{"compound": "InGaZnO4 (amorphous, low density, 4.75 g/cm³)", "system": "O atom (neighbours Ga at 1.92 Å (which has 3 O), Zn at 2.03 Å (4 O), In at 2.23 Å (5 O), In at 2.33 Å (5 O); 2.68 Å from the defect) at interstitial H (charge -1; as H on metal; nearest metals Ga at 1.6 Å, In at 2.2 Å, Zn at 3.5 Å, Zn at 3.8 Å and In at 4.0 Å)", "method": "LAK ΔSCF on r²SCAN geometries", "remark": "not checked against measurements; a learned potential made the glass; usually not the lowest form at this charge; without the cell's charged background, about 0.2 eV higher per unit of positive charge", "ΔE_B(O 1s) with respect to the pristine-film O average [eV]": -0.03}
{"compound": "surface of dried amorphous SiO2, with exposed Si atoms under strain and 1.4 free OH per square nanometre", "system": "O atom (in C4H10O3P; bonded to P, and to Si of the surface) of reacted BuPO3H2 (split into C4H10O3P (on Si) and H (on O)), surface coverage 0.69 nm⁻²", "method": "HSE06 ΔSCF on r²SCAN+rVV10 geometries", "remark": "not checked against measurements; one small patch, and a learned potential made the glass; the surface is metastable, as it has a lower form; other products may be lower", "core-level O 1s binding-energy shift (relative to O bonded to P in gaseous BuPO3H2) [eV]": 2.16}